r2SCAN+rVV10 predicts that the reaction Zr-O-H* + GaMe3 → Zr-O-GaMe2* + CH4 (next cycle's ligand exchange; following O-H* + ZrCl4 → O-ZrCl3* + HCl and then O-ZrCl3* + H2O → O-ZrCl2(OH)* + HCl and then O-ZrCl2(OH)* + H2O → O-ZrCl(OH)2* + HCl and then O-ZrCl(OH)2* + H2O → O-Zr(OH)3* + HCl; the grafted Zr is bonded to one O and one OH of the surface) on α-cristobalite SiO2(101) surface with 4.9 single silanol groups/nm² (1.63 nm² cell) has a calculated gap between the highest occupied and lowest unoccupied levels of the unreacted thin slab (surface states included) of 6.42 eV, a calculated thin-slab band gap with surface states for the activated complex of 5.24 eV and a calculated E_gap (thin slab, incl. surface states, after reaction, any gas product removed) of 5.08 eV.

HSE06-D3(BJ)//r2SCAN+rVV10 gives the etch step (*Si)(*SiH)2SiH + NF2(g) → (*Si)(*SiH)2Si• + NHF2(g) (NF2• taking H) on Si(110), with one H on each top Si atom (1.25 nm² cell) (remark: its k-points omit Γ, so the gap may be too wide) a calculated gap between the highest occupied and lowest unoccupied levels of the thin slab before reaction, including surface states of 2.51 eV, a slab HOMO energy vs. vacuum before the reaction step of -5.54 eV, an E_LUMO − E_vac of the slab before reaction of -3.03 eV, a calculated electronic band gap of the thin slab in the transition structure, with surface states included of 1.57 eV, a calculated gap between the highest occupied and lowest unoccupied levels of the thin slab, surface states included, after the step and loss of any gaseous product of 1.57 eV and an E_HOMO − E_vac of the slab (after the step, any gaseous product desorbed) of -5.28 eV.

HSE06-D3(BJ)//r2SCAN+rVV10 gives the etch step *ZrBr + HBr(g) → *ZrBr-Br + H (on 1 O), where Br is shared with Zr (HBr splitting its H-Br bond; once the site has reacted with 1 HBr) on adsorbate-free monoclinic ZrO2(001) (1.07 nm² cell) (remark: the surface is metastable, as it has a lower form) a calculated gap between the highest occupied and lowest unoccupied levels of the thin slab before reaction, including surface states of 4.85 eV, a slab HOMO energy vs. vacuum before the reaction step of -8.16 eV, an E_LUMO − E_vac of the slab before reaction of -3.30 eV and a calculated energy gap E_g of the thin slab with its surface states after reaction, before product desorption of 4.11 eV.

HSE06-D3(BJ)//r2SCAN+rVV10 gives the reaction Ti(OiPr)4 → Ti(OiPr)3* + OiPr* (dissociative adsorption) on bare α-Al2O3(0001) (1.37 nm² cell) a calculated gap between the highest occupied and lowest unoccupied levels of the unreacted thin slab (surface states included) of 6.16 eV, a slab HOMO energy vs. vacuum before reaction of -7.43 eV, a vacuum-referenced LUMO level of the slab prior to the reaction of -1.27 eV and a calculated band gap E_g of the thin slab with its surface states in the product-adsorbed configuration of 3.73 eV.